* Pb2SrIrO6 [Fm-3m]: LDA V/N 14.4 Å³/atom